DFT results

bare tetragonal SrTiO3(001), SrO-ended, ordered monolayer of the thiol C6H6S (R-SH → RS* + H*, R = phenyl, H* on a surface anion), molecular coverage 2.2 nm⁻², 2 per periodic cell
functional: rev-vdW-DF2
remark: this kind of calculation missed its lab check; such changes were mostly too negative
work function shift relative to the uncoated surface, from the vacuum potential step in the absence of band bending: 2.30 eV